formula & symmetry & system & theory & result \\
\hline
SnGeCSi9 & Cm, #8 & Co substitutional on Si (site 6 of 9), x_Co = 11.1% & DFT-r2SCAN & density of states within about 0.4 eV of the Fermi energy 0.301 states/eV per atom \\
fcc Cu & - & substitutional Au, 1/27 substitution & DFT-PBEsol & density of states within about 0.4 eV of the Fermi energy 0.283 states/eV per atom \\
MgZn2-type Ni3W2Si & - & - & DFT-r2SCAN & density of states within about 0.4 eV of the Fermi energy 0.879 states/eV per atom \\
La5Sb3 & P63/mcm, #193 & Zr substitutional on La (8-fold site), 1/20 substitution & DFT-PBEsol & density of states within about 0.4 eV of the Fermi energy 0.911 states/eV per atom \\
C3Si5 & Amm2 & - & DFT-PBEsol & density of states within about 0.4 eV of the Fermi energy 0.103 states/eV per atom \\
Fe5Co2Pd3 & P4/mmm & - & r2SCAN+rVV10 & density of states within about 0.4 eV of the Fermi energy 0.567 states/eV per atom; spin polarization near the Fermi level -57.56 %; maximum site-projected spin moment 3.323 Bohr magnetons \\
IrLaGe3 & I4mm, #107 & - & rev-vdW-DF2 & density of states within about 0.4 eV of the Fermi energy 0.317 states/eV per atom \\
GaCuO2 & - & two-dimensional crystal & PW91 & density of states within about 0.4 eV of the Fermi energy 0.296 states/eV per atom \\
AlNb2N3 & C2/m, #12 & O substitutional on N (next to 3 Al and 3 Nb), 1/18 substitution & DFT-PBEsol & density of states within about 0.4 eV of the Fermi energy 0.315 states/eV per atom \\
TaScC2 & R-3m, #166 & N substitutional on C, 1/14 substitution & DFT-r2SCAN & density of states within about 0.4 eV of the Fermi energy 0.133 states/eV per atom \\
Cu3InO2 & R-3m, #166 & Zn substitutional on Cu, 1/12 substitution & DFT-PBE & density of states within about 0.4 eV of the Fermi energy 0.163 states/eV per atom \\
CrNb3S6 & P6322 & - & AM05 & density of states within about 0.4 eV of the Fermi energy 0.278 states/eV per atom; spin polarization near the Fermi level 48.26 %; maximum site-projected spin moment 2.677 Bohr magnetons \\
BaCuRuAs2 & I-4m2 & neutral Ru vacancy, 25-atom cell & DFT-PBE & density of states within about 0.4 eV of the Fermi energy 0.729 states/eV per atom \\
In4PAs2Sb & Cmmm & neutral Sb vacancy, 32-atom cell & DFT-PBEsol & density of states within about 0.4 eV of the Fermi energy 0.394 states/eV per atom \\
GaAl3As4 & P-3m1 & Cd substituting for Al (site 2 of 2), 1 in 12 & DFT (LDA) & density of states within about 0.4 eV of the Fermi energy 0.347 states/eV per atom \\
In3AlMg10 & Cm, #8 & - & DFT-PBE & density of states within about 0.4 eV of the Fermi energy 0.375 states/eV per atom; alloy formation enthalpy from the C2/m parent compounds Mg5In2 and Mg5Al2 -0.186 meV/atom \\